First-principles data

[DFT-r2SCAN] amorphous indium-zinc oxide (1:2 In:Zn), Zn atom (with a share of the trapped electrons; neighbours O at 1.92 and 1.99 Å; nearest metal Zn at 2.43 Å; 4.69 Å from the defect) at interstitial H (charge -1; as a hydroxyl; nearest metals Zn at 2.5 Å, Zn at 2.5 Å, In at 2.7 Å, In at 2.9 Å and Zn at 3.0 Å) (remark: a learned potential made the glass; it may ionize in a larger cell; metals trap two of the electrons, and in HSE06 such forms are almost never as stable as charge +1; includes a lasting rearrangement of the glass): s-electron gain inside the atomic sphere vs. the same atom with no defect = 0.11
[DFT-r2SCAN] amorphous In-Ga-Zn-O (In:Ga:Zn = 4:2:3), In atom (bonded to 5 O; 4.00 Å from the defect) at an O vacancy (charge +2; the missing O was bonded to 2 In, 1 Ga and 1 Zn; nearest metals In at 2.1 Å, Zn at 2.3 Å, Ga at 2.5 Å, In at 2.7 Å and In at 3.4 Å) (remark: such values missed their lab check, which had only other elements; a learned potential made the glass; the sign means little, as η is near 1): ¹¹⁵In quadrupolar coupling constant C_Q = -151 MHz, electric-field-gradient (EFG) asymmetry η = 0.90
[harmonic transition-state theory on RPBE//rev-vdW-DF2] reaction AlH3(N(CH3)3)* → AlH2(N(CH3)3)* + H* on Al-terminated Al3Ta(110) precovered with 8.6 CH3O per nm², simulation cell of 1.4 nm² in the surface plane (remark: an adsorbed state may be short-lived; it may split as it lands; the layer has a lower arrangement that the search missed; the surface itself rearranges; the layer rearranges into a higher form than its reference, and a lower one may exist; only an estimate, as no saddle converged; may be too fast, as any rise to the separated fragments isn't counted; the reactant is unbound in this method, so this means little): 200 °C forward rate constant, log10(k/s⁻¹) = -5.1, 300 °C forward rate constant, log10(k/s⁻¹) = -2.5, 400 °C forward rate constant, log10(k/s⁻¹) = -0.7
[B3LYP-D4/C-PCM with 12 explicit outer waters] aqueous [Cu(C8H4O4)(H2O)2]⁻, T-shaped, singlet, ligand bound by 1 carboxyl O; ligand, in any protonation state: phthalate: average Cu–O(carboxyl) bond length = 1.911 Å, mean bond length ⟨Cu–Ow⟩ = 2.152 Å, number of hydrogen bonds donated to outer-sphere water molecules = 3, number of hydrogen bonds accepted from outer-sphere water molecules = 9
[r2SCAN+rVV10] amorphous GeO2, one H2O molecule, at one cell's lowest site, centred 2.51 Å from the nearest atom of the undisturbed glass, closest contact H to O 1.62 Å, at rest (remark: a learned potential made the glass): 7th highest harmonic frequency from the guest-only partial Hessian = 390 cm^-1, 8th highest harmonic frequency from the guest-only partial Hessian = 240 cm^-1, 9th highest harmonic frequency from the guest-only partial Hessian = 120 cm^-1
[r2SCAN+rVV10] free-standing ZnO (100) thin film of 6 cation layers (body-centred tetragonal, P42/mnm), planes indexed in a 5.5 × 5.5 × 3.3 Å lattice, (2×1) surface mesh, loading of 4 H₂O/36 Å² on each face (remark: this method missed its lab check): specific surface energy (mean of both faces, relative to the crystal and free H2O at 0 K) = -0.93 J m-2, ΔE per adsorbed H₂O with respect to the clean film (negative when adsorption is favored) = -1.033 eV
[DD-r2SCAN] GaP (gallium phosphide), P-on-Ga antisite defect, μ_tot(q = 0) = 0 μB, μ_tot(q = -1) = 1 μB (remark: such values missed their lab check): Eem^vert (e⁻ capture, initial q = 0) = 0.13 eV, vertical optical ionization energy, electron to the conduction band, initial charge state -1 = 0.73 eV, vertical PL energy, valence band hole captured by the defect at q = -1 = 1.62 eV, E_abs for hole photoemission to the valence band from q = 0 (vertical) = 2.22 eV
[TASK on r2SCAN geometries] BAs (F-43m) with Be replacing 1.56% of the B atoms (5.7×10²⁰ cm⁻³), neutral dopants in a periodic supercell, undoped r2SCAN lattice parameters, without SOC (remark: not checked against measurements): penetration of the Fermi level into the valence band = 0.278 eV, conduction band minimum relative to the Fermi level = 1.810 eV